- Mg4ZnSe5 (space group R3m), +3% uniaxial deformation along [1-100]: DFT (PBEsol) strain energy per atom 3.451 meV/atom, tension-positive uniaxial stress 1.489 GPa
- In4AlGaP2As4 (space group Cm), ε_biax = +0.75% in the (001) plane: r2SCAN meta-GGA strain energy per atom 1.277 meV/atom, average in-plane normal stress (+ tensile, − compressive) 1.051 GPa
- Ga2BP3 (space group P3m1), +2.4% uniaxial strain along [0001], other dimensions held: r2SCAN meta-GGA strain energy per atom 7.493 meV/atom, tension-positive uniaxial stress 5.671 GPa
- Bi3SbSe2Te4 (space group R3m), -0.75% uniaxial deformation along [1-100]: rVV10 strain energy per atom 0.288 meV/atom, tension-positive uniaxial stress -0.366 GPa
- GaBP2 (space group P-4m2), +1% uniaxial deformation along [001]: r2SCAN meta-GGA strain energy per atom 0.988 meV/atom, tension-positive uniaxial stress 2.070 GPa
- MgSnBr6 (space group R-3), ε_biax = -1.5% in the (0001) plane: r2SCAN+D3(BJ) strain energy per atom 2.059 meV/atom, average in-plane normal stress (+ tensile, − compressive) -0.817 GPa
- 15R-silicon carbide, +0.8% uniaxial deformation along [11-20]: DFT (PBEsol) strain energy per atom 0.945 meV/atom, tension-positive uniaxial stress 3.642 GPa
- CuAu-I GaAlAs2, -2.25% biaxial strain parallel to (100), zero out-of-plane strain: optPBE-vdW strain energy per atom 12.50 meV/atom, average in-plane normal stress (+ tensile, − compressive) -3.832 GPa